Computed values

## layered hexagonal Al0.67Sc0.33N co-doped with 4.17 cat% Zn and 4.17 cat% Hf, held flat, fully relaxed Al28Sc16Hf2Zn2N48 supercell, one special quasi-random structure
LDA results
remark: the same calculation in HSE06 missed its lab check
theoretical band-gap energy (counting any defect levels): 1.4 eV